Calculated properties

Task: estimate the HSE06 hybrid DFT result for monoclinic Zn3Mo2O9 (P21/m, no. 11) (remark: doubtful: it includes the strain energy of another functional's geometry).
Answer: ΔE_f -1.79 eV atom⁻¹

Q: What does MACE-MPA-0 (machine-learned potential) give for a neutral Ca interstitial in Ca3SnSe4 (Cmmm) (32-atom cell, from the pure elements) (remark: doubtful)?
A: The defect formation enthalpy ΔH_f is 0.86 eV.

Task: estimate the DFT-LDA result for the (10-10) surface of Ni2Cu3Al3 (P-62m) (16.8 Å film) (remark: doubtful: it includes the strain energy of another functional's geometry).
Answer: surface energy γ 2.25 J/m²

Task: estimate the N12 result for the (010) monoclinic Cu2CdIn2Se5 surface (Cm, no. 8) (4.1 Å thick film).
Answer: VBM depth below vacuum 4.70 eV

Q: What does DFT-LDA give for trigonal CsAgPbF6 (P312, no. 149) (remark: doubtful)?
A: The calculated width of the largest electronic gap close to E_F is 1.964 eV.

Q: What does HSE06 hybrid DFT give for the (10-11) hexagonal HfV6Sn6 surface (P6/mmm, no. 191) (4.1 Å thick film) (remark: doubtful: it includes the strain energy of another functional's geometry)?
A: The surface energy γ is 1.47 J/m².

Task: estimate the r2SCAN meta-GGA result for the (11-20) rhombohedral PdNiF2 surface (R-3m, no. 166) (5.7 Å thick film).
Answer: WF 3.96 eV

Q: What does rVV10 give for a two-dimensional crystal of monoclinic PtVMoSe6 (Cm, no. 8) (2-layer-thick film)?
A: The density of states within about 0.2 eV of the Fermi energy is 0.468 states/eV per atom.

Q: What does PET-MAD-S 1.6 (machine-learned potential) give for tetragonal MgTl2ZnF6 (P4/mmm, no. 123)?
A: The bulk modulus B_0 is 79 GPa.

Q: What does GGA-PBEsol give for the (110) tetragonal Rh5Cu surface (P4/mmm, no. 123) (3.8 Å thick film)?
A: The WF is 5.26 eV.

Q: What does r2SCAN meta-GGA give for a neutral native iridium interstitial in tetragonal LaZr2Ir2 (I4/mmm, no. 139) (25-atom supercell)?
A: The max. displacement of host atoms is 0.433 Å.

Q: What does MACE-MPA-0 (machine-learned potential) give for a neutral vacant phosphorus site (next to 3 Al and 1 Ga) in monoclinic In2GaAl3P6 (Pm, no. 6) (24-site supercell, all Δμ = 0 relative to the elemental phases)?
A: The defect formation enthalpy ΔH_f is 3.49 eV.

Q: What does MS-B86bl give for the (100) tetragonal Ti2PdSi2 surface (P4/mbm, no. 127) (9.3 Å thick film) (remark: doubtful: it includes the strain energy of another functional's geometry)?
A: The surface energy γ is 2.13 J/m².

Q: What does GGA-PBEsol give for monoclinic Sc2RhGeSi (C2/m, no. 12)?
A: The density of states within about 0.4 eV of the Fermi energy is 0.575 states/eV per atom.

Task: estimate the HSE12s result for the (100) surface of RhPt8Al2 (C2/m) (13.3 Å film).
Answer: WF 4.90 eV

Q: What does r²SCAN+D4 give for the (110) tetragonal Ca5Ag4Zn surface (P4/mmm, no. 123) (10.3 Å thick film)?
A: The density of states within about 0.2 eV of the Fermi energy is 0.751 states/eV per atom.